Relaxed structures from a DFT study of Cd on In's site next to Se on P's site in InP (F-43m)

They can include metastable forms, forms that only their symmetry keeps from distorting, and reference structures, such as a clean host or a free molecule. Many lattices were held, and may come from another functional. Learned potentials proposed many of the starting structures, and made any amorphous part.

A supercell with the defect (1 Cd, 107 In, 107 P and 1 Se atoms), relaxed in r2SCAN:
216
Lattice="0 0 17.7201 0 17.7203 0 -17.7203 0 0" pbc="T T T"
In -5.916 -0.001 0.001
In -14.77 2.95 0.024
In -5.912 5.914 -0.002
In -11.807 11.808 -0.001
In -0.002 11.805 0.002
P -16.239 1.483 1.491
P -10.339 1.478 1.475
P -4.434 1.492 1.458
P -13.28 4.44 1.478
P -7.387 4.434 1.474
P -1.477 4.43 1.477
P -16.242 7.381 1.475
P -10.335 7.386 1.478
P -4.431 7.383 1.478
P -13.287 10.333 1.474
P -7.388 10.332 1.481
P -1.475 10.327 1.475
P -16.229 13.287 1.459
P -10.338 13.29 1.477
P -4.449 13.271 1.491
P -13.29 16.244 1.477
P -7.393 16.245 1.475
Se -1.49 16.23 1.491
In -14.756 0.029 2.939
In -17.692 2.965 2.939
In -2.95 5.905 2.95
In -2.95 11.796 2.95
In -11.816 14.771 2.949
In -5.925 14.771 2.95
In -8.868 0.005 2.956
In -3.033 0.071 3.032
In -11.813 2.956 2.954
In -5.912 2.962 2.952
In -14.764 5.907 2.954
In -8.86 5.908 2.956
In -17.715 8.852 2.956
In -11.813 8.861 2.956
In -5.906 8.856 2.954
In -14.759 11.808 2.952
In -8.865 11.815 2.954
In -17.65 14.688 3.032
P -13.279 1.479 4.441
P -7.384 1.479 4.429
P -1.459 1.491 4.433
P -16.241 4.442 4.441
P -10.336 4.432 4.431
P -4.429 4.431 4.429
P -13.288 7.384 4.431
P -7.383 7.384 4.431
P -1.478 7.383 4.431
P -16.241 10.336 4.429
P -10.337 10.338 4.431
P -4.432 10.336 4.432
P -13.289 13.291 4.429
P -7.385 13.288 4.432
P -1.49 13.271 4.449
P -10.338 16.243 4.43
P -4.449 16.229 4.449
P -16.229 16.261 4.433
In -11.807 0.001 5.912
In -5.922 0.006 5.922
In -14.765 2.955 5.906
In -8.859 2.958 5.907
In -2.953 2.961 5.912
In -11.812 5.908 5.909
In -5.907 5.907 5.906
In 0.001 5.914 5.912
In -14.762 8.861 5.907
In -8.86 8.86 5.906
In -2.955 8.855 5.906
In -17.713 11.798 5.922
In -11.813 11.814 5.906
In -5.908 11.812 5.908
In -14.759 14.768 5.912
In -8.865 14.766 5.905
In -2.95 14.77 5.924
In -0.002 17.718 5.915
P -16.243 1.478 7.384
P -10.334 1.481 7.386
P -4.429 1.479 7.384
P -13.289 4.431 7.384
P -7.383 4.433 7.383
P -1.474 4.434 7.387
P -16.239 7.386 7.387
P -10.336 7.384 7.384
P -4.431 7.383 7.383
P -13.287 10.337 7.383
P -7.384 10.337 7.383
P -1.481 10.332 7.388
P -16.241 13.291 7.384
P -10.337 13.289 7.383
P -4.432 13.288 7.385
P -13.287 16.246 7.387
P -7.388 16.239 7.388
P -1.475 16.245 7.393
In -14.764 0.002 8.863
In -8.862 0.003 8.861
In -2.956 0.005 8.868
In -17.718 2.956 8.864
In -11.816 2.957 8.863
In -5.907 2.958 8.859
In -14.764 5.904 8.864
In -8.861 5.906 8.861
In -2.956 5.907 8.86
In -17.718 8.858 8.862
In -11.814 8.859 8.861
In -5.906 8.86 8.86
In -14.762 11.813 8.859
In -8.86 11.814 8.86
In -2.955 11.814 8.865
In -17.715 14.764 8.868
In -11.813 14.764 8.86
In -5.906 14.766 8.865
P -13.291 1.48 10.339
P -7.387 1.481 10.334
P -1.475 1.478 10.339
P -16.24 4.429 10.339
P -10.337 4.432 10.337
P -4.432 4.432 10.336
P -13.288 7.383 10.337
P -7.384 7.384 10.336
P -1.478 7.385 10.335
P -16.239 10.333 10.334
P -10.336 10.336 10.336
P -4.431 10.337 10.337
P -13.288 13.289 10.336
P -7.383 13.289 10.337
P -1.478 13.289 10.337
P -16.242 16.245 10.339
P -10.335 16.242 10.334
P -4.431 16.242 10.337
In -17.717 0.003 11.822
In -11.81 0.002 11.809
In -5.912 0.002 11.806
In -14.772 2.949 11.823
In -8.864 2.956 11.815
In -2.954 2.956 11.813
In -17.718 5.91 11.81
In -11.815 5.905 11.815
In -5.909 5.908 11.812
In -14.764 8.856 11.816
In -8.861 8.859 11.814
In -2.956 8.86 11.813
In -11.812 11.811 11.812
In -5.907 11.814 11.813
In 0.001 11.808 11.806
In -14.764 14.766 11.813
In -8.86 14.764 11.812
In -2.95 14.77 11.815
P -16.244 1.476 13.301
P -10.339 1.48 13.29
P -4.441 1.479 13.278
P -13.291 4.43 13.29
P -7.384 4.431 13.289
P -1.478 4.44 13.28
P -16.24 7.381 13.291
P -10.337 7.383 13.288
P -4.431 7.384 13.288
P -13.289 10.336 13.289
P -7.383 10.337 13.287
P -1.474 10.333 13.287
P -16.241 13.279 13.278
P -10.336 13.289 13.288
P -4.429 13.291 13.289
P -13.28 16.242 13.28
P -7.387 16.246 13.286
P -1.477 16.243 13.29
In -8.864 0.002 14.764
In -2.939 0.028 14.755
In -11.823 2.949 14.771
In -0.024 2.95 14.77
In -5.906 2.955 14.765
In -14.772 5.897 14.771
In -8.864 5.904 14.763
In -2.954 5.907 14.764
In -11.816 8.857 14.763
In -5.907 8.861 14.762
In 0.002 8.857 14.764
In -14.765 11.814 14.765
In -8.86 11.813 14.762
In -2.952 11.809 14.759
In -17.692 14.781 14.755
In -11.813 14.766 14.764
In -5.912 14.768 14.758
In -14.77 17.696 14.77
P -13.302 1.477 16.243
P -7.384 1.478 16.242
P -1.491 1.482 16.238
P -16.244 4.418 16.244
P -10.339 4.43 16.24
P -4.441 4.442 16.241
P -13.291 7.381 16.24
P -7.387 7.386 16.239
P -1.475 7.381 16.242
P -16.243 10.336 16.242
P -10.334 10.334 16.239
P -4.429 10.336 16.241
P -13.279 13.279 16.241
P -7.384 13.291 16.241
P -1.459 13.287 16.229
P -16.239 16.229 16.237
P -10.339 16.246 16.242
P -4.434 16.262 16.228
Cd -17.613 0.108 17.612
In -3.033 14.689 17.649
In -11.822 0.004 17.716
In -8.864 2.956 17.718
In -2.939 2.965 17.691
In -17.717 5.898 17.717
In -11.81 5.911 17.718
In -14.765 8.857 17.718
In -8.862 8.858 17.717
In -2.956 8.852 17.715
In -5.922 11.799 17.713
In -14.756 14.781 17.691
In -8.868 14.764 17.714
